Simulation summary

1. RbLiTa2O6 [Fm-3m], at 7.5 GPa: DFT (PBEsol) electron band mass 0.38 m0